DFT results

With DFT (PBEsol), we obtain for the (100) surface plane of KSnH (potassium tin hydride) (No. 40) (11.7 Å thick layer) an E_vac − E_CBM of 2.7 eV. Calculations on a La substitutional on Nb (12-fold site) in Nb5Te4 (niobium telluride) (No. 87) (1/15 substitution) with r2SCAN+SOC (remark: doubtful: it includes the strain energy of another functional's geometry) yield a substitutional energy of 1.5 eV. Calculations on the (100) surface plane of W-Pt-Ni compound WPtNi2 (No. 119) (5.5 Å thick layer) with HSE06 hybrid DFT (remark: doubtful: it includes the strain energy of another functional's geometry) yield a γ_surf of 2.9 J/m^2. Calculations on HfMoZr6O16 (I222) with DFT (PBEsol) yield a ΔE_f of -3.3 eV atom⁻¹. Calculations on a vanadium substitutional on Co (6-fold site) in Hf4Co7Ge6 (hafnium cobalt germanide) (No. 229) (1/14 substitution) with r2SCAN meta-GGA yield an a of 7.804 Å, a mean distance between the dopant and its 6 nearest neighbours of 2.521 Å and a change in average atomic volume of 0.945 %. With DFT (PBEsol), we obtain for the Y-Cu-Al compound YCu2Al3 (No. 191) an electronic density of states near the Fermi level (within about 0.4 eV) of 0.283 states/eV per atom. With PET-OMat-S (machine-learned potential), we obtain for AlBiS2 (aluminum bismuth sulfide) (No. 13) a minimum optical phonon frequency ω_min at the Γ point (imaginary modes negative) of 29.30 cm-1. With optB88-vdW, we obtain for a (10-10) film of La2PdAl6 (about 10 Å thick (on the ordered crystal's own axes), with In for the outermost Al) an electronic density of states near the Fermi level (within about 0.2 eV) of 0.485 states/eV per atom.